Calculated properties

formula & symmetry & case & theory & remark & result \\
\hline
α-cristobalite SiO2(101) surface with 4.9 single silanol groups per nm² & - & band of the Hf-O stretch of OH bonded to Hf (mixed with the motion of the slab's own bonds; Hf-O stretch of O bonded to Hf and Si; 2 modes per cell) at the reacting site after the step O-Hf(C5H5)2Cl* + H2O → O-Hf(C5H5)2(OH)* + HCl (earlier: HfCp2Cl2 binds at O-H and loses Cl as HCl), 1.6 nm² per periodic cell & r2SCAN+rVV10 & the product may have lower forms; less sure, as it couples to atoms that were held & share of the assigned vibration in the band 42 % \\
reconstructed C54 TiSi2(001) slab with 15.3 F per nm² adsorbed & - & 1.57 nm² slab cell & r2SCAN+rVV10 & a rebuilt layer, which a real surface needn't reach; from a provisional projection & mean Si–F ICOHP for added F bonded to 1 Si and 1 Ti -8.00 eV; average F–Si bond order (ICOBI) for added F coordinated to 1 Si and 1 Ti 0.58; mean ICOHP of F–Ti pairs for added F bonded to 1 Si and 1 Ti -1.61 eV; mean ICOBI(F–Ti) bond order, added F bonded to 1 Si and 1 Ti 0.17 \\
tetragonal strontium titanate & - & substitutional Co on the Ti site (Co_Ti), net magnetization 1 μB (q = 0), 2 μB (q = -1), metastable geometry for q = -1 & HSE06 & the spin is unsure; a lower electronic state was found; depends on the cell's size; may include a distortion of the host itself; such values missed their lab check & spectral width of the emission at T = 0 K (e⁻ capture, initial q = 0) 0.56 eV \\
o-hafnium oxide & Pca21 & Sr–Ta defect pair (Sr_Hf–Ta_Hf), charge -2, spin 1/2, about C1 symmetry, nucleus: Sr with 8 O at 2.27 to 3.05 Å, part of the defect, 3.7 Å from the atom with the most spin & r2SCAN on HSE06 geometries & the electron may be partly the host's own; the sign means little, as η is near 1 & electric quadrupole coupling constant of strontium-87 -46.7 MHz \\
gaseous Al(OAc)3 & - & name: tris(acetato)aluminium & binary-encounter-Bethe (BEB) theory on G0W0 levels//ωB97X-D3(BJ) & not checked against measurements & σ_ion (total, electron impact, 12 eV) 0.133 Å²; σ_ion (total, electron impact, 15 eV) 1.74 Å²; σ_ion (total, electron impact, 20 eV) 6.56 Å²; σ_ion (total, electron impact, 30 eV) 14.7 Å²; σ_ion (total, electron impact, 50 eV) 22.4 Å²; σ_ion (total, electron impact, 70 eV) 24.8 Å² \\
clean (010) face of orthorhombic NiSi (Pnma, shortest axis b) & - & surface Ni atom (bonded to 4 Si, and to C and Al of the adsorbate; 0.3 Å above the adsorbate-free surface's top heavy atom) beside intact adsorbed AlMe2(OiPr), θ = 0.44 nm⁻² & RPBE ΔSCF on r2SCAN+rVV10 geometries & its lab check passed, but had no case like this; the thin slab distorts; the surface is metastable, as it has a lower form; at best metastable, as a reacted form is lower & nickel 2p3/2 core-electron binding energy shift (ΔCEBE) from the same level in the substrate -0.81 eV \\
wurtzite gallium nitride & - & Al–vacancy defect pair (Al_Ga–V_Ga), spin state with total moment 2 μB for defect charge -1 and 1 μB for defect charge -2 & r2SCAN & such values missed their lab check & spectral width of the emission at T = 0 K (e⁻ capture, initial q = -1) 0.31 eV; free-to-bound emission linewidth at 0 K (hole capture in charge state -2) 0.31 eV \\
NH overlayer on Al-terminated D023-ZrAl3(110) & - & slab cell with a surface area of 1.47 nm² & rev-vdW-DF2 & not checked against measurements & average formation energy per adsorbate at a coverage of 0.7 nm⁻², relative to gas-phase NH3 and H2 -1.07 eV; average formation energy per adsorbate at a coverage of 2.0 nm⁻², relative to gas-phase NH3 and H2 -1.06 eV; average formation energy per adsorbate at a coverage of 4.1 nm⁻², relative to gas-phase NH3 and H2 -1.02 eV; average formation energy per adsorbate at a coverage of 6.1 nm⁻², relative to gas-phase NH3 and H2 -0.98 eV; average formation energy per adsorbate at a coverage of 8.2 nm⁻², relative to gas-phase NH3 and H2 -0.95 eV; average formation energy per adsorbate at a coverage of 10.2 nm⁻², relative to gas-phase NH3 and H2 -0.91 eV \\
Si(100)-(2×1) with every dimer capped by one OH and one H, the OH groups aligned on one side of the row & - & O atom (in a molecule with no bond to the surface; bonded to C; accepting an H bond from O) of intact adsorbed EtCOOH, θ = 0.85 nm⁻² & PBEsol ΔSCF on r2SCAN+rVV10 geometries & not checked against measurements; the surface is metastable, as it has a lower form; at best metastable, as a reacted form is lower & ΔBE O 1s vs. gaseous propionic acid reference (O bonded to C) -1.52 eV \\
single Sr atom on freestanding 1H-MoS2 monolayer with two adjacent S column vacancies (four S atoms missing) & - & - & RPBE on r2SCAN+rVV10 geometries & the same calculation in r2SCAN+rVV10 missed its lab check & energy at the penetration transition state, referenced to the free atom 1.72 eV; energy at the through-sheet saddle point with respect to an adatom on the defect-free sheet 2.42 eV \\
zinc-blende gallium phosphide & F-43m & substitutional As on the Ga site (As_Ga), charge -1, spin 1/2, about C3v symmetry, nucleus: P with 4 Ga at 2.36 to 2.37 Å, 3.68 Å from the atom with the most spin, mean of 3 alike & DD-PBE0 on HSE06 geometries & a mean over unlike nuclei or directions; the isotropic part lacks core polarization & isotropic component of the phosphorus-31 hyperfine tensor 27.3 MHz; axial hyperfine parameter b of phosphorus-31 (with A∥ = a + 2b) 1.59 MHz \\
NiAl & Pm-3m & randomly placed Sn atoms on Al sites, 25.0 per 100 lattice sites, or 50% of the Al sites & r2SCAN on PBEsol geometries & the lattice partly rebuilt itself on relaxing; a cell changed shape, which a film might not allow & density of states at the Fermi level 0.33 states/(eV atom) \\
the reaction Nb(CH3)3Cl2* → Nb(CH3)3Cl* + Cl* on Si-terminated NbSi2(10-12) precovered with 3.3 N(CH3)2 per nm² & - & 1.53 nm² cell & optB88-vdW//rev-vdW-DF2 & the same calculation in rev-vdW-DF2 missed its lab check on clean surfaces' barriers; the surface itself rearranges; the search may have missed a lower arrangement of the layer & transition-state energy referenced to the vapor-phase reactant -0.64 eV; transition-state energy relative to that on the clean surface, both referenced to the gas phase 0.66 eV \\
the reaction Hf(HCl)(NH2)Cp2Cl* → Hf(NH2)Cp2Cl* + HCl* on Hf/N-terminated HfN(100) & - & - & harmonic transition-state theory on rev-vdW-DF2 & this method missed its lab check on barriers; an adsorbate's ring lies on the surface, and has nearly left its metal; only an estimate, as no saddle converged; a reactant or product has no intact minimum; further bonds break past the saddle & log10 of the forward rate constant in s⁻¹ at 200 °C 11.8; log10 of the forward rate constant in s⁻¹ at 300 °C 11.8; log10 of the forward rate constant in s⁻¹ at 400 °C 11.9 \\
β-ZrF4(-111) & - & reaction Zr(NMe2)3* + F* + Ga(NMe2)3(g) → Zr(NMe2)4* + GaF(NMe2)2(g) at a top Zr atom (originally bonded to 6 F), 1.80 nm² cell & ωB97M-V//r2SCAN+rVV10 & not checked against measurements; a state may be metastable & ΔE_uptake of the ligand 0.61 eV \\
ceria (CeO2) & Fm-3m & substitutional vanadium on the Ce site & r2SCAN & - & Bader charge on V for defect charge state q = +2 2.32 e; Bader charge on V for defect charge state q = +1 2.32 e; Bader charge on V for defect charge state q = -1 1.96 e \\
monoclinic ZrO2 & P21/c & La on Zr's site next to interstitial H, charge +1, spin 1/2, about C1 symmetry, nucleus: Zr with 7 O at 2.03 to 2.32 Å, 3.95 Å from the atom with the most spin & HSE06 & a lower, rearranged state exists; the isotropic part lacks core polarization & ⁹¹Zr anisotropic hyperfine coupling constant b (A∥ = a + 2b) -3.99 MHz \\
bare Cu(100) & - & surface Cu atom (bonded to 8 Cu, and to 2 C of the adsorbate; 0.1 Å above the adsorbate-free surface's top heavy atom; one of 2 alike) beside reacted MgCp2 (split into C5H5Mg (on Cu) and C5H5 (on Cu)), coverage 0.99 per nm² & r2SCAN+rVV10 & other products may be lower & shortest Cu–Cu bond length 2.49 Å; upper end of the Cu–Cu bond-length range 2.60 Å; closest Cu–C contact distance to the adsorbate 2.21 Å; longest surface–adsorbate Cu–C bond 2.42 Å \\
the aqueous cleavage of the Ge-Ge bond of Ge(SiH3)2(OH)-GeH3 (a cluster model of SiGe) by OH⁻ & - & 3 further explicit waters, etchant at 1 mol/L, associative path & ωB97M-V/SMD//B3LYP-D4 & this method missed its lab check; the change with temperature is unreliable; ωB97M-V's barriers for Ge and SiGe are far above those from measured etch rates & log₁₀(k_TST/s⁻¹) per bond (80 °C, [etchant] = 1 M) -1.2 \\
Ge–Si bond cleavage in GeH2(OH)-SiH3 (a cluster model of SiGe) by aqueous F⁻ in the presence of NH4⁺ & - & reactants plus 3 explicit H2O, preformed etchant complex conc. 1 M, associative mechanism & PBE0-D3(BJ)/SMD//B3LYP-D4 & this method missed its lab check; ωB97M-V's barriers for Ge and SiGe are far above those from measured etch rates & ΔG‡(25 °C, largest rise from reactants or any earlier minimum) 135.0 kJ/mol; common logarithm of the transition-state theory (TST) rate per bond per second with 1 molar pre-associated etchant at 25 °C -10.9 \\
a-InGaZnO (In:Ga:Zn = 3:1:1) & - & O atom (bonded to 2 In and 1 Ga; 3.58 Å from the defect) at an O vacancy with one H 3.6 Å away (charge -1; as H on metal; the missing O was bonded to 3 In; the metals nearest to the vacant site are Ga at 1.7 Å, In at 1.7 Å, In at 2.3 Å, In at 3.1 Å and In at 3.1 Å) & r2SCAN & not checked against measurements; a learned potential made the glass; it may ionize in a larger cell; metals trap two of the electrons, and in HSE06 such forms are almost never as stable as charge +1; without the cell's charged background, about 0.2 eV higher per unit of positive charge; with the core hole its sign may differ & O 1s binding energy shift in the initial-state approximation, relative to the O mean in the pristine film -0.38 eV; O 1s binding energy shift in the initial-state approximation, relative to the same atom without the defect -0.11 eV \\
Co(CH3N(CH2)CH2CH2N(CH3)CH3) adsorbed on Co/Si-terminated CoSi2(110) & - & - & rev-vdW-DF2 & - & sum of net atomic Bader charges over the adsorbate -0.48 e; ΔΦ_ads at an area of 1.21 nm² per adsorbate -1.54 eV; highest harmonic vibrational frequency of the adsorbate 3037 cm⁻¹ \\
gas-phase dissociative ionization e⁻ + Co(CO)2(NO)(PMe3) → Co(CO)2(NO)⁺ + PMe3 + 2 e⁻ & - & - & PBE0-D3(BJ)//ωB97X-D3(BJ) & not checked against measurements & thermodynamic threshold energy at 0 K 9.37 eV \\
fluorinated rutile GeO2(110), with 5.6 terminal F and 5.6 bridging F per nm², after adsorbing 0.9 HF per nm² & - & reaction HF(g) → HF(surface, split or whole), 1.07 nm² cell & HSE06//r2SCAN+rVV10 & not checked against measurements; sensitive to the slab's thickness & mean reaction energy between zero coverage and this coverage -0.18 eV \\
surface reaction Mo(NH3)P(PF3)2(ads) → MoP(PF3)2(ads) + NH3(ads) on Mo/N-terminated β-Mo2N(001) & - & - & optB88-vdW//rev-vdW-DF2 & this method puts whole depositions too far uphill; the program warned about an electronic state & reaction energy E_rxn, non-interacting separate adsorbates 0.24 eV \\
TiO2/GeO2 superlattice (rutile phase, (101) stacking) & - & period of 2 + 2 cation planes, zero-stress cell, P21/c symmetry, axes of the ideal rutile cell, single domain, constant strain, T = 0 K & LDA & the same calculation in r2SCAN+rVV10 missed its lab check; undoped rutile TiO2 comes out much too soft & secant permittivity along the layer normal between ±1 MV/cm 23.4; induced polarization P_ind (1 MV/cm, E ⊥ layers) 1.98 μC/cm2; stored energy density at an out-of-plane field of 1 MV/cm 1.00 J/cm³ \\
ZnTe:Na (F-43m, [Na] = 1.1×10²¹ cm⁻³, 6.25% of the Zn sublattice) & - & periodically arranged neutral impurities, cell dimensions from r2SCAN+rVV10 for the undoped crystal, no spin-orbit interaction & LAK on r2SCAN geometries & not checked against measurements & Fermi level depth below the valence band maximum (undoped host, rigid-band approximation, same hole concentration) 0.252 eV; density of states at the Fermi energy for a rigid-band model of the pristine host with equal hole density 7e+21 per eV per cm³ \\
the reaction SiH2I2* → SiHI2* + H* on Si-terminated TaSi2(10-12) precovered with 6.5 I per nm² & - & 1.53 nm² cell & harmonic transition-state theory on RPBE//rev-vdW-DF2 & the barrier may be far too high, as the path may not begin at the reactant's lowest pose; the surface itself rearranges; the search may have missed a lower arrangement of the layer; a lower path, on which other bonds change too, may exist; any barrier to entering the layer is left out & log10 of the reactive sticking probability at 300 °C, assuming no blocking by the layer -35.3 \\
first intermediate in the aqueous cleavage of the Si-O bond of Si(C6H5)(OH)2-OSiH3 (a cluster model of a low-k film or a silane's monolayer) by HF & - & 3 further explicit waters, etchant at 1 mol/L, associative path; at this point: adduct & ωB97M-V/SMD//B3LYP-D4 & - & Si-O WBO (bond to leaving group) 0.48; central Si atomic charge (IAO) 1.81 e; IAO charge on the leaving O -0.99 e; Wiberg bond order of the new Si–F bond 0.47 \\
Al2O3-covered Al0.25Ga0.75N(0001) & - & added S atom (bonded to 3 Al at 2.23 to 2.25 Å; 0.7 Å into the Al0.25Ga0.75N from the interface at the N face (000-1) of Al0.25Ga0.75N) at an N dangling bond (backed by three Al) with S in place of the N (charge 0; 0.7 Å into the Al0.25Ga0.75N from the interface at the N face (000-1) of Al0.25Ga0.75N) in a stack & PBEsol ΔSCF on HSE06 geometries & atoms' shifts narrowly missed their lab check; one small model of the interface; the glass has partly ordered & S 2p3/2 core-level energy below the Al0.25Ga0.75N valence band maximum, with one-point calibration to experiment 160.61 eV \\
cubic aluminum antimonide & - & substitutional Si on the Al site (Si_Al), charge state -1, off-site Si (interstitial–vacancy-like), free-carrier scattering neglected, defect concentration 1×10²⁰ cm⁻³ & PBEsol (partly with r2SCAN force constants) + T-matrix and Boltzmann transport & the same calculation in r2SCAN missed its lab check on dopants that give free carriers; from a small supercell, whose images affect the defect strongly & lattice thermal conductivity κL at room temperature in the mass-only approximation for defect scattering 40.7 W m-1 K-1 \\
the aqueous cleavage of the Si-O bond of Si(OH)2F-OH by HO2⁻ (keeping its O-O bond) & - & 3 further explicit waters, etchant at 1 mol/L, associative path & r2SCAN-D4/SMD//B3LYP-D4 & this method missed its lab check & ΔG‡(25 °C, largest rise from reactants or any earlier minimum) 54.6 kJ/mol; log₁₀(k_TST/s⁻¹) per bond (25 °C, [etchant] = 1 M) 3.2 \\